Calculated properties

- Ga6AlInAs7Sb [Cm], -1.5% uniaxial strain along [001]: optB86b-vdW theoretical smallest direct gap 0.257 eV